Simulation summary

Q: What does r2SCAN+D3(BJ)-ATM give for a C_N center (site 1 of 3) in N5S5Cl [C2/c, no. 15] (1 in every 20 substituted)?
A: The substitution energy E_sub is 2.17 eV.

Q: What does DFT-r2SCAN give for VFe2SnPb2 [Amm2]?
A: The electronic density of states near the Fermi level (within about 0.4 eV) is 0.585 states/eV per atom, the spin polarization near the Fermi level is 1.53 %, the largest atomic spin magnetic moment is 2.692 μB and the mixing enthalpy with respect to Cmmm VFe2Sn3 and Cmmm VFe2Pb3 is -2.189 meV atom⁻¹.

Q: What does DFT-r2SCAN give for a Bi_Te center (site 3 of 3) in Zn4Mg4S5Te3 [P3m1, no. 156] (1 in every 9 substituted)?
A: The a is 4.084 Å, the c-axis lattice parameter is 27.27 Å, the average distance from the impurity site to the 4 nearest atoms is 2.717 Å and the ΔV/V (per-atom volumes) is 0.018 %.

Task: estimate the DFT-PBEsol result for a Mn_Fe center in FeZr3 [P4/mmm, no. 123] (1 in every 8 substituted).
Answer: substitution energy E_sub 0.27 eV

Q: What does PET-OMat-S (machine-learned potential) give for a (11-20)-oriented surface of ZrSc2N2 [R-3m, no. 166] (film thickness 11.2 Å)?
A: The specific surface energy is 1.69 J m⁻².

Task: estimate the DFT-PBEsol result for BaInP [P4/nmm] (remark: without LO-TO splitting).
Answer: highest optical phonon frequency at Γ 307 1/cm

Task: estimate the DFT-PBEsol result for the (010) surface of MgAgCl3 [P21/m] (13.0 Å film).
Answer: mean nearest-neighbour distance 2.418 Å, distance between the top and bottom atomic planes of the slab 11.92 Å and min. internuclear distance 2.319 Å

Task: estimate the DFT (LDA) result for a (11-20)-oriented surface of NiCoTaSi3 [R3m, no. 160] (film thickness 3.9 Å) (remark: doubtful: it includes the strain energy of another functional's geometry).
Answer: specific surface energy 2.39 J m⁻²

Task: estimate the DFT-PBEsol result for a (100)-oriented surface of epsilon1-copper germanide [Pmmn, no. 59] (film thickness 6.2 Å).
Answer: electronic density of states near the Fermi level (within about 0.2 eV) 0.388 states/eV per atom

Task: estimate the DFT-HSE06 result for C substituting for B in BaScB2O6 [R-3] (1 in 8).
Answer: electronic density of states near the Fermi level (within about 0.4 eV) 0.280 states/eV per atom

Q: What does rVV10 give for an ultrathin sheet of Zr2Hf3SSe9 [Cm, no. 8] (2-layer slab)?
A: The CBM depth below vacuum is 5.22 eV.

Task: estimate the DFT-r2SCAN result for NaGeP [P6_3mc, no. 186].
Answer: volume 21.6 Å3/atom

Q: What does DFT-r2SCAN give for a neutral Va_Na center in Pd3Na2O4 [Immm, no. 71] (36-atom simulation cell) (remark: doubtful: the moment doesn't fit the electron count, so bands are partly filled on this k-mesh)?
A: The net spin magnetisation per cell is 0.768 μB and the largest atomic spin magnetic moment is 0.127 μB.

Q: What does WC give for a (001)-oriented surface of Ti3Ge [Cmcm, no. 63] (film thickness 9.1 Å)?
A: The WF is 4.24 eV.

Task: estimate the DFT-PBEsol result for a (11-20)-oriented surface of Pd3Pt [P-6m2, no. 187] (film thickness 4.1 Å).
Answer: specific surface energy 2.09 J m⁻²

Task: estimate the vdW-DF3-opt1 result for the (11-20) surface of Sc2O [P-3m1] (8.0 Å film).
Answer: electronic density of states near the Fermi level (within about 0.2 eV) 1.076 states/eV per atom